Simulation summary

compound, symmetry, measured, theory, remark, result
Ge2Sb2Se5, "P-3m1, #164", -, HSE06, -, computed least direct gap 0.46 eV; computed band gap with spin-orbit coupling 0.39 eV
SnAlCuSe4, "I-4, #82", SnAlCuSe4 (tetragonal): band gap 1.9 eV, HSE06, -, computed least direct gap 1.77 eV; computed band gap with spin-orbit coupling 1.71 eV; density 4.90 g/cm³; energy above competing phases 5 meV/atom
BaBF10P, "P-62m, #189", -, HSE06, -, computed least direct gap 10.02 eV
HgCuAgGeTe4, "I-4, #82", -, HSE06, -, computed least direct gap 0.22 eV; computed band gap with spin-orbit coupling 0.00 eV
CuSm2Ge2O8, "Cm, #8", -, HSE06, 4f levels left out, computed least direct gap 4.04 eV
CaCO3, P-1, -, HSE06, -, computed least direct gap 7.05 eV
cubic rubidium hexaiodostannate, -, -, HSE06, -, computed least direct gap 0.85 eV; computed band gap with spin-orbit coupling 0.70 eV
orthorhombic distrontium silicide, -, -, r2SCAN, -, computed least direct gap 0.62 eV
MoNCl3, P-1, -, HSE06, -, computed least direct gap 2.75 eV
V2TiO7, "Pa-3, #205", -, HSE06, -, computed least direct gap 3.52 eV; density 2.78 g/cm³; energy above competing phases -42 meV/atom
Al2SiTe, "I-42d, #122", -, HSE06, -, computed least direct gap 1.58 eV; computed band gap with spin-orbit coupling 1.45 eV
tolovkite (IrSbS), P213, density 10.5 g/cm³ (tolovkite), HSE06, -, computed least direct gap 2.33 eV; density 10.45 g/cm³; energy above competing phases -120 meV/atom
barium metatantalate, "P-31m, #162", "BaTa2O6 (tetragonal, P4/mbm): band gap 3.8 eV", HSE06, -, computed least direct gap 6.13 eV
Ga2GeS, "I-42d, #122", -, HSE06, -, computed least direct gap 1.57 eV
HgCu2GeTe3S, "Cm, #8", -, HSE06, -, computed least direct gap 0.52 eV; computed band gap with spin-orbit coupling 0.38 eV; density 6.39 g/cm³; energy above competing phases 32 meV/atom
Ga3GeCN3, "Pm, #6", -, HSE06, -, computed least direct gap 3.23 eV; density 6.06 g/cm³; energy above competing phases 131 meV/atom